RuO₃ in #182, (112̄0) face, film thickness 11.8 Å by PBEsol => density of states within about 0.2 eV of the Fermi energy 0.473 states/eV per atom
HfCoAl in #189, (101̄0) face, film thickness 11.8 Å by r2SCAN => density of states within about 0.2 eV of the Fermi energy 0.810 states/eV per atom
HfNiGe₂ in #31, (100) face, film thickness 7.8 Å by LDA => density of states within about 0.2 eV of the Fermi energy 0.577 states/eV per atom
La₆BiSe₅ in #12, (010) face, film thickness 13.0 Å by PBEsol => density of states within about 0.2 eV of the Fermi energy 0.503 states/eV per atom
Zr₃TaS₈ in #166, two-dimensional structure, layer count 1 by BEEF-vdW => density of states within about 0.2 eV of the Fermi energy 0.417 states/eV per atom
Mg₃La₃IrPd₂ in #189, (101̄0) face, film thickness 13.0 Å by v2-sregTM => density of states within about 0.2 eV of the Fermi energy 0.772 states/eV per atom
K₂N₂F in #12, (010) face, film thickness 3.8 Å by PBEsol => density of states within about 0.2 eV of the Fermi energy 0.954 states/eV per atom
Pt₅Pd₄ in #71 by MS-PBEl => density of states within about 0.2 eV of the Fermi energy 1.876 states/eV per atom